{"compound": "Bi₂HgO₄", "space_group": "C2/m, #12", "method": "first-order quasi-harmonic phonons in HSE06+D3 (with r²SCAN's k-mesh correction)", "HSE06 volume at 300 K including vibrational effects [Å³/atom]": 16.79, "proportion of the positive thermal expansion contribution cancelled by negative-Grüneisen phonons at 300 K in HSE06 [%]": 1}
{"compound": "Sr₂Bi₂O₂S₃", "space_group": "C2/m, #12", "method": "r²SCAN", "density ρ [g/cm^3]": 5.82, "formation energy with respect to competing phases [meV atom⁻¹]": -2, "E_coh per atom [eV atom⁻¹]": 4.24}
{"compound": "Pr₇BiO₈I₈", "space_group": "P4mm, #99", "method": "r²SCAN", "density ρ [g/cm^3]": 6.00, "formation energy with respect to competing phases [meV atom⁻¹]": -3}
{"compound": "Mg₃₀CoFeO₃₂", "space_group": "P4/mmm, #123", "method": "r²SCAN+U", "heat of formation [eV atom⁻¹]": -2.94}
{"compound": "SiS2-type beryllium chloride", "method": "HSE06+D3", "theoretical band gap [eV]": 7.88}
{"compound": "Ta₃W₁₂MoN₂₄", "space_group": "P3̄1m, #162", "system": "element: N", "method": "r²SCAN, initial state alone", "mean initial-state N 1s core-level binding energy [eV]": 396.02, "site-to-site spread (max − min) of N 1s binding energies in the initial-state approximation [eV]": 0.47}
{"compound": "Cu2O", "space_group": "C2/m", "system": "(71-1) surface", "method": "r²SCAN+U+rVV10", "remark": "may be polar", "γ_surf [J/m²]": 1.08}
{"compound": "K3Sc3Te2Se4", "space_group": "P-3m1", "system": "(01-14) surface", "method": "r²SCAN+rVV10", "γ_surf [J/m²]": 0.42}